DFT results

Within DFT-HSE06, the Cu_i–C_O complex in monoclinic HfO2 (remark: C_O–Cu_i(+7) may not be converged; a level of C_O–Cu_i may be missing; shallow levels aren't counted) is found to have a q_max (most positive stable charge) of 7 e.